Simulation summary

DFT (r2SCAN) predicts that hexagonal Zr2Co3Al (P63/mmc, #194) has a maximum magnetic moment on an individual atom of 1.18 μ_B, a μ_0M of 0.14 T, an abs((N_↑ − N_↓)/(N_↑ + N_↓)) at E_F of 9 % and an energy of the lowest non-ferromagnetic order relative to the ferromagnetic state of -13 meV per magnetic atom.
DFT (r2SCAN) predicts that orthorhombic VCr2C2 (Cmcm, #63) has a maximum magnetic moment on an individual atom of 1.83 μ_B, a μ_0M of 0.00 T, an abs((N_↑ − N_↓)/(N_↑ + N_↓)) at E_F of 0.00 % and an energy of the lowest non-ferromagnetic order relative to the ferromagnetic state of -116.9 meV per magnetic atom.
r²SCAN+U predicts that CrVO3 (R-3) has a maximum magnetic moment on an individual atom of 2.41 μ_B, a μ_0M of 0.00 T and an energy of the lowest non-ferromagnetic order relative to the ferromagnetic state of -22 meV per magnetic atom.
DFT (r2SCAN) gives cubic BaPt63 (Fm-3m, #225) (remark: the magnetic order is undecided) a maximum magnetic moment on an individual atom of 0.27 μ_B, a μ_0M of 0.18 T, an abs((N_↑ − N_↓)/(N_↑ + N_↓)) at E_F of 19 % and an energy of the lowest non-ferromagnetic order relative to the ferromagnetic state of 1 meV per magnetic atom.
DFT (r2SCAN) predicts that tetragonal CoMn4N4 (I4/mmm, #139) (remark: the magnetic order is undecided) has a maximum magnetic moment on an individual atom of 3.39 μ_B, a μ_0M of 0.14 T, an abs((N_↑ − N_↓)/(N_↑ + N_↓)) at E_F of 33 % and an energy of the lowest non-ferromagnetic order relative to the ferromagnetic state of -20 meV per magnetic atom.
r²SCAN+rVV10 gives cubic Li2FeO4 (Fd-3m, #227) a maximum magnetic moment on an individual atom of 1.17 μ_B, a μ_0M of 0.00 T and an energy of the lowest non-ferromagnetic order relative to the ferromagnetic state of -85 meV per magnetic atom.
r²SCAN+U gives rhombohedral CoHf4(AsO4)6 (R-3, #148) (remark: the magnetic order is undecided) a maximum magnetic moment on an individual atom of 2.69 μ_B, a μ_0M of 0.07 T and an energy of the lowest non-ferromagnetic order relative to the ferromagnetic state of 0.0 meV per magnetic atom.
DFT (r2SCAN) predicts that monoclinic WMn4Pb4 (C2/m, #12) has a maximum magnetic moment on an individual atom of 3.92 μ_B, a μ_0M of 0.85 T and an abs((N_↑ − N_↓)/(N_↑ + N_↓)) at E_F of 9 %.
DFT (r2SCAN) gives Ca3Hf5C5O3 (R3m) (remark: the magnetic order is undecided) a maximum magnetic moment on an individual atom of 0.15 μ_B, a μ_0M of 0.02 T, an abs((N_↑ − N_↓)/(N_↑ + N_↓)) at E_F of 21 % and an energy of the lowest non-ferromagnetic order relative to the ferromagnetic state of 0.0 meV per magnetic atom.
DFT (r2SCAN) predicts that MnFeIr2 (Cmcm) has a maximum magnetic moment on an individual atom of 3.49 μ_B, a μ_0M of 0.07 T, an abs((N_↑ − N_↓)/(N_↑ + N_↓)) at E_F of 31 % and an energy of the lowest non-ferromagnetic order relative to the ferromagnetic state of -47 meV per magnetic atom.
DFT (r2SCAN) predicts that rhombohedral FeCoNi2Rh3Zn3 (R3m, #160) has a maximum magnetic moment on an individual atom of 3.36 μ_B, a μ_0M of 0.71 T, an abs((N_↑ − N_↓)/(N_↑ + N_↓)) at E_F of 64 % and an energy of the lowest non-ferromagnetic order relative to the ferromagnetic state of 10.3 meV per magnetic atom.
DFT (r2SCAN) predicts that orthorhombic PdPt2Au2 (Pmmn, #59) (remark: the magnetic order is undecided) has a maximum magnetic moment on an individual atom of 0.14 μ_B, a μ_0M of 0.04 T, an abs((N_↑ − N_↓)/(N_↑ + N_↓)) at E_F of 1 % and an energy of the lowest non-ferromagnetic order relative to the ferromagnetic state of 0.0 meV per magnetic atom.
r²SCAN+U gives orthorhombic BaSr5Fe2Ga2O12 (Amm2, #38) a maximum magnetic moment on an individual atom of 3.75 μ_B, a μ_0M of 0.00 T and an energy of the lowest non-ferromagnetic order relative to the ferromagnetic state of -43 meV per magnetic atom.
DFT (r2SCAN) predicts that tetragonal UAl4C4 (I4/m, #87) has a maximum magnetic moment on an individual atom of 1.81 μ_B, a μ_0M of 0.00 T and an energy of the lowest non-ferromagnetic order relative to the ferromagnetic state of -71 meV per magnetic atom.
r²SCAN+rVV10 predicts that monoclinic Sc2CuSi (P21/m, #11) has a maximum magnetic moment on an individual atom of 0.20 μ_B, a μ_0M of 0.13 T, an abs((N_↑ − N_↓)/(N_↑ + N_↓)) at E_F of 37 % and an energy of the lowest non-ferromagnetic order relative to the ferromagnetic state of 11 meV per magnetic atom.
DFT (r2SCAN) predicts that Ba6Mg19Al4 (R3m) (remark: the magnetic order is undecided) has a maximum magnetic moment on an individual atom of 0.03 μ_B, a μ_0M of 0.01 T and an abs((N_↑ − N_↓)/(N_↑ + N_↓)) at E_F of 1 %.
DFT (r2SCAN) gives cubic ScCoSb (F-43m, #216) a maximum magnetic moment on an individual atom of 0.92 μ_B, a μ_0M of 0.00 T, an abs((N_↑ − N_↓)/(N_↑ + N_↓)) at E_F of 0.00 % and an energy of the lowest non-ferromagnetic order relative to the ferromagnetic state of -8.9 meV per magnetic atom.
r²SCAN+U+rVV10 gives Mn2FeNbO6 (R3) a maximum magnetic moment on an individual atom of 4.15 μ_B, a μ_0M of 0.00 T and an energy of the lowest non-ferromagnetic order relative to the ferromagnetic state of -73 meV per magnetic atom.
DFT (r2SCAN) predicts that MgCrMoO4 (C2) has a maximum magnetic moment on an individual atom of 2.39 μ_B and a μ_0M of 0.00 T.
DFT (r2SCAN) gives trigonal Ba6SrNi2W3O18 (P-3m1, #164) a maximum magnetic moment on an individual atom of 1.68 μ_B, a μ_0M of 0.00 T and an energy of the lowest non-ferromagnetic order relative to the ferromagnetic state of -10 meV per magnetic atom.
DFT (r2SCAN) predicts that Mn2C (I41/amd) has a maximum magnetic moment on an individual atom of 3.04 μ_B, a μ_0M of 0.00 T, an abs((N_↑ − N_↓)/(N_↑ + N_↓)) at E_F of 0.00 % and an energy of the lowest non-ferromagnetic order relative to the ferromagnetic state of -17 meV per magnetic atom.
r²SCAN+U predicts that monoclinic K3WO5 (C2/c, #15) has a maximum magnetic moment on an individual atom of 0.93 μ_B, a μ_0M of 0.07 T and an energy of the lowest non-ferromagnetic order relative to the ferromagnetic state of 1 meV per magnetic atom.
DFT (r2SCAN) predicts that TlCrGeSeS3 (P21/m) (remark: the magnetic order is undecided) has a maximum magnetic moment on an individual atom of 2.74 μ_B, a μ_0M of 0.21 T and an energy of the lowest non-ferromagnetic order relative to the ferromagnetic state of 0.0 meV per magnetic atom.
DFT (r2SCAN) gives rhombohedral ScNbFe3Ni (R3m, #160) a maximum magnetic moment on an individual atom of 2.49 μ_B, a μ_0M of 0.00 T and an abs((N_↑ − N_↓)/(N_↑ + N_↓)) at E_F of 0.00 %.